DFT results

Task: estimate the HISS result for interstitial H near the interface of nitrided SiO2 on the polar faces of 4H-SiC (1.0 Å into the amorphous SiO2 from interface 2, the C face, (000-1), of 4H-SiC against nitrided SiO2, bonded to 1 O at charge +1, bonded to 1 O at charge -1) (remark: one site in one model; the H stays a proton, with its electrons on the stack's own atoms; the same calculation in HSE06 missed its lab check).
Answer: (+1/0) charge transition level above the VBM of 4H-SiC 0.76 eV and (0/-1) charge transition level above the VBM of 4H-SiC 1.83 eV